A Zn atom (neighbours O at 1.97, 2.00 and 2.04 Å; H at 1.63 Å; nearest metal Zn at 2.67 Å; 1.63 Å from the defect) at an O vacancy holding two H (charge +2; as one H on metal and a hydroxyl; the missing O was bonded to 2 In and 2 Zn; nearest metals Zn at 1.9 Å, Zn at 2.0 Å, In at 2.3 Å, In at 2.7 Å and Ga at 3.5 Å) in reduced-density amorphous InGaZnO4 (ρ = 5.24 g cm⁻³) was studied in r2SCAN ΔSCF (remark: not checked against measurements; a learned potential made the glass; without the cell's charged background, about 0.2 eV higher per unit of positive charge), where its Zn 2p XPS binding energy shift vs. the mean over Zn atoms in the defect-free film equals 0.63 eV.